We ran r2SCAN+rVV10 with HSE06 band edges on F on the O site (F_O) in C6H3Cl2OTl in P21/c, no. 14 (chemical potentials set by the host's decomposition products) and found that its formation energy at the VBM for charge state +1 is -0.16 eV, its formation energy at the VBM for charge state 0 is 1.90 eV and its formation energy at the VBM for charge state -1 is 3.45 eV.
We ran r2SCAN with HSE06 band edges on H at an interstitial site (H_i) in Sr5Ge2N6 in C2/c, no. 15 (chemical potentials set by the host's decomposition products) and found that its formation energy at the VBM for charge state +1 is -0.82 eV and its formation energy at the VBM for charge state -1 is 3.30 eV.
We ran r2SCAN with HSE06 band edges on P on the S site (P_S) in Hf2N2S in Immm, no. 71 (in the growth limit that most favours this defect) and found that its formation energy at the VBM for charge state +1 is 0.54 eV, its formation energy at the VBM for charge state 0 is 1.12 eV and its formation energy at the VBM for charge state -1 is 1.92 eV.
We ran r2SCAN with HSE06 band edges on C on the P site (C_P) in ordered CdSiAs0.5P1.5 in C2, no. 5 (Wyckoff position 2b at (0, 0.29, 0.5), most favourable chemical potential limit for the defect) and found that its formation energy at the VBM for charge state 0 is 2.82 eV and its formation energy at the VBM for charge state -1 is 2.84 eV.
We ran r2SCAN with HSE06 band edges on Eu on Ba's site in BaAuSF in Cmme (in the growth that favours it most) and found that its formation energy at the VBM for charge state 0 is 0.25 eV and its formation energy at the VBM for charge state -1 is 3.06 eV.
We ran r2SCAN+rVV10 with HSE06 band edges on a vacant Mo site (Va_Mo) in MoSeS in P-3m1, no. 164 (in the growth limit that most favours this defect) (remark: further charges may be stable) and found that its formation energy at the VBM for charge state +1 is 4.01 eV, its formation energy at the VBM for charge state 0 is 4.05 eV, its formation energy at the VBM for charge state -1 is 4.42 eV, its formation energy at the VBM for charge state -2 is 5.24 eV and its formation energy at the VBM for charge state -3 is 6.40 eV.
When Ga on Sr's site in SrGa2Si2O8 in P21/c (in the growth that favours it most) is calculated with r2SCAN with HSE06 band edges, the formation energy at the VBM for charge state +1 is 0.18 eV, the formation energy at the VBM for charge state 0 is 2.90 eV and the formation energy at the VBM for charge state -1 is 6.18 eV.
We ran r2SCAN+rVV10 with HSE06 band edges on Sr on Ag's site in BaAgSb in P63/mmc (in the growth that favours it most) and found that its formation energy at the VBM for charge state +1 is 1.24 eV, its formation energy at the VBM for charge state 0 is 1.70 eV, its formation energy at the VBM for charge state -1 is 2.30 eV, its formation energy at the VBM for charge state -2 is 3.12 eV and its formation energy at the VBM for charge state -3 is 4.09 eV.
When O on the Te site (O_Te) in rock-salt PbTe (in the growth limit that most favours this defect) is calculated with r2SCAN+rVV10 with HSE06 band edges, the formation energy at the VBM for charge state +2 is 1.80 eV, the formation energy at the VBM for charge state 0 is 0.98 eV, the formation energy at the VBM for charge state -1 is 2.22 eV and the formation energy at the VBM for charge state -2 is 3.02 eV.
When Sm on Sr's site in SrAl4O7 in C2/c (in the growth that favours it most) is calculated with r2SCAN with HSE06 band edges (remark: further charges may be stable), the formation energy at the VBM for charge state +1 is -3.62 eV, the formation energy at the VBM for charge state 0 is 1.37 eV and the formation energy at the VBM for charge state -1 is 7.67 eV.
When Zn on Zr's site in wurtsalt ZnZrN2 in P3m1 (in equilibrium with the phases into which the crystal would decompose) is calculated with r2SCAN with HSE06 band edges (remark: further charges may be stable), the formation energy at the VBM for charge state -2 is 4.57 eV.
When a vacant Se site (Va_Se) in Ge3TeSe2 in P3m1, no. 156 (1c site (2/3, 1/3, 0.12), most favorable growth conditions for the defect) is calculated with r2SCAN+rVV10 with HSE06 band edges (remark: further charges may be stable), the formation energy at the VBM for charge state +2 is 1.49 eV, the formation energy at the VBM for charge state +1 is 1.95 eV and the formation energy at the VBM for charge state 0 is 2.17 eV.